A Zn atom (bonded to 4 O; 2.64 Å from the defect) at interstitial H (charge -1; as a hydroxyl; nearest metals Zn at 2.4 Å, In at 2.6 Å, Zn at 2.6 Å, In at 2.7 Å and Zn at 2.9 Å) in amorphous oxide with a metal composition of In:Ga:Zn = 5:1:3 was studied in LAK on r2SCAN geometries (remark: such values missed their lab check; a learned potential made the glass; it may ionize in a larger cell; metals trap two of the electrons, and in HSE06 such forms are almost never as stable as charge +1; includes a lasting rearrangement of the glass), where its ⁶⁷Zn quadrupole coupling constant (C_Q) equals 15.8 MHz.

Within r²SCAN, a Zn atom (bonded to 5 O; to 4 O without the defect; 3.05 Å from the defect) at an O vacancy (charge +2; the missing O was bonded to 3 In; nearest metals In at 2.1 Å, In at 2.3 Å, In at 2.9 Å, Zn at 2.9 Å and Zn at 3.1 Å) in amorphous In-Zn oxide (In:Zn = 1:5) (remark: such values missed their lab check; a learned potential made the glass; includes a lasting rearrangement of the glass) is found to have a ⁶⁷Zn quadrupole coupling constant (C_Q) of -23.0 MHz and a quadrupole asymmetry parameter η of 0.88.

A Zn atom (bonded to 4 O; 3.24 Å from the defect) at an O vacancy holding one H (charge -1; as H on metal; the missing O was bonded to 1 Ga and 3 Zn; nearest metals Ga at 1.5 Å, Zn at 1.7 Å, Zn at 1.8 Å, Zn at 2.0 Å and Ga at 3.3 Å) in amorphous Ga-Zn mixed oxide with a molar Ga-to-Zn ratio of 1:1 was studied in r²SCAN (remark: such values missed their lab check; a learned potential made the glass; metals trap two of the electrons, and in HSE06 such forms are almost never as stable as charge +1), where its ⁶⁷Zn quadrupole coupling constant (C_Q) equals -31.3 MHz and its quadrupole asymmetry parameter η equals 0.79.

Within LAK on r2SCAN geometries, a Zn atom (bonded to 4 O; 3.96 Å from the defect) at an O vacancy holding one H (charge +1; as H on metal; the missing O was bonded to 2 In and 1 Ga; nearest metals In at 2.0 Å, Ga at 2.0 Å, In at 2.1 Å, Ga at 3.0 Å and In at 3.5 Å) in InGaZnO4 (amorphous, low density, 5.24 g/cm³) (remark: such values missed their lab check; a learned potential made the glass) is found to have a ⁶⁷Zn quadrupole coupling constant (C_Q) of 29.7 MHz.

Within r²SCAN, a Zn atom (bonded to 6 O; to 5 O without the defect; 3.92 Å from the defect) at interstitial H (charge +1; as a hydroxyl; nearest metals Ga at 2.2 Å, Ga at 2.5 Å, Ga at 2.7 Å, In at 2.8 Å and Ga at 3.3 Å) in amorphous oxide with a metal composition of In:Ga:Zn = 2:2:1 (remark: such values missed their lab check; a learned potential made the glass) is found to have a ⁶⁷Zn quadrupole coupling constant (C_Q) of -23.4 MHz and a quadrupole asymmetry parameter η of 0.68.

Within HSE06 on r2SCAN geometries, a Zn atom (bonded to 4 O; 3.96 Å from the defect) at an O vacancy (charge +2; the missing O was bonded to 1 In, 2 Ga and 1 Zn; nearest metals Zn at 2.3 Å, In at 2.6 Å, Ga at 2.8 Å, Ga at 2.9 Å and Ga at 3.1 Å) in amorphous oxide with a metal composition of In:Ga:Zn = 1:3:6 (remark: such values missed their lab check; a learned potential made the glass; the sign means little, as η is near 1) is found to have a ⁶⁷Zn quadrupole coupling constant (C_Q) of -21.0 MHz.

A Zn atom (bonded to 4 O; to 5 O without the defect; 2.32 Å from the defect) at an O vacancy holding one H (charge -1; as H on metal; the missing O was bonded to 1 In, 1 Ga and 2 Zn; nearest metals Zn at 1.4 Å, Ga at 1.6 Å, Zn at 2.3 Å, In at 2.4 Å and Ga at 3.4 Å) in amorphous oxide with a metal composition of In:Ga:Zn = 1:3:2 was studied in LAK on r2SCAN geometries (remark: such values missed their lab check; a learned potential made the glass; it may ionize in a larger cell; metals trap two of the electrons, and in HSE06 such forms are almost never as stable as charge +1), where its ⁶⁷Zn quadrupole coupling constant (C_Q) equals 28.3 MHz.

A Zn atom (bonded to 4 O at 1.93 to 2.04 Å) (the higher in coupling of 2 such) in amorphous In-Ga-Zn oxide (In:Ga:Zn = 1:1:2) (defect-free, quenched sample 4) was studied in r2SCAN with semicore states (remark: such values missed their lab check; a learned potential made the glass), where its ⁶⁷Zn quadrupole coupling constant (C_Q) equals 14.8 MHz.